DFT results

ordered Sn0.125Si0.875C (#156), uniaxial strain ε = -3% along [0001] by DFT-PBEsol -> unit-cell parameter a 3.148 Å, unit cell dimension c 20.02 Å, mass density 3.977 g/cm^3, mean distance to the closest neighbouring atom 1.865 Å, minimum first-shell distance around Si 1.819 Å, distance from silicon to the furthest atom in its first coordination sphere 1.909 Å
MoZr2HfO8 (#25) by PET-OMat-S (machine-learned potential) -> average volume per atom 11.1 Å^3/atom
ordered Cd0.4Zn0.6S0.8Se0.2 (#160), under biaxial strain of -1.2% in the (0001) plane by PET-OMat-S (machine-learned potential) -> energy difference ΔE with respect to the unstrained lattice 2.209 meV/atom, average in-plane stress (tensile positive) -1.299 GPa
ordered CuAl0.5Ga0.5O2 (#162) by revPBE (remark: doubtful: it includes the strain energy of another functional's geometry) -> energy relative to the ordered P-3m1 structure -5.700 meV/atom
cubic perovskite HfSrO3 by vdW-DF-cx (remark: without LO-TO splitting) -> highest optical phonon frequency at Γ 599 cm⁻¹
ordered MnGa0.5Al0.5 (#47), moments aligned ferromagnetically by DFT-PBE -> unit-cell parameter a 2.735 Å, b-axis lattice constant 3.581 Å, unit cell dimension c 5.461 Å, mass density 6.413 g/cm^3, mean distance to the closest neighbouring atom 2.633 Å
Sn4Au3InCu4 (#99), under biaxial strain of -0.8% in the (001) plane by PET-OMAD-S (machine-learned potential) -> average volume per atom 18.2 Å^3/atom
ordered Ga0.5Al0.5P0.5Sb0.5 (#25) by DFT-r2SCAN -> lowest optical-branch frequency at the BZ center (negative for an imaginary mode) 84.07 cm⁻¹
Ti2InN (P63/mmc) by DFT (LDA) -> average volume per atom 13.6 Å^3/atom
ScNaO2 (#141), under 3 GPa by DFT-HSE06 -> calculated smallest valence-to-conduction band gap at the same k-point 5.331 eV
Cd4Hg2SSe5 (P3m1), -0.5% uniaxial strain along [0001] by DFT (LDA) -> average volume per atom 26.7 Å^3/atom
SnZnO2 (#11) by HSE06@PBE -> calculated electronic band gap 2.06 eV
FePt2Co (#166) by DFT-PBEsol (remark: doubtful) -> magnetic moment per atom 1.30 μB/atom
PbGe7 (#156) by DFT-PBEsol -> formation energy from the elements 0.13 eV per atom
B1 ZnTe by CHGNet 0.3.0 (machine-learned potential) -> bulk modulus K 44 GPa; vs expt.: ZnTe (zincblende, F-43m): bulk modulus 51 GPa
InBi3Se3Te3 (#160) by PET-OMat-S+D3(BJ) (machine-learned potential) -> lowest optical-branch frequency at the BZ center (negative for an imaginary mode) 21.02 cm⁻¹
MoSnSe3Te, sheet by optB88-vdW (remark: doubtful) -> work function Φ 5.54 eV
Ba2TiPbO6 (Amm2), +3% biaxial strain in the (001) plane by SevenNet-0 (machine-learned potential) -> average volume per atom 15.9 Å^3/atom
ordered GaTe0.5Se0.5, sheet, uniaxially strained by +3% along a shortest lattice vector by DFT-HSE06 -> calculated smallest valence-to-conduction band gap at the same k-point 1.825 eV
hcp V (P63/mmc) by DFT (LDA) (remark: doubtful) -> mass density 6.546 g/cm^3; vs expt.: V (Im-3m): density 6120 kg/m³ (323 K)
HfTiS6, sheet by rSCAN -> calculated smallest valence-to-conduction band gap at the same k-point 0.860 eV
C (Fd-3m) by PET-MAD-S 1.6 (machine-learned potential) -> bulk modulus K 413 GPa; vs expt.: bulk modulus 442 GPa (cubic, 298 K)
HfZr4Ti3Si8 (Pm) by MACE-MPA-0 (machine-learned potential) -> formation energy from the elements -0.85 eV per atom
Ce (#194) by DFT-PBEsol (remark: doubtful) -> unit-cell parameter a 3.079 Å, mean distance to the closest neighbouring atom 3.079 Å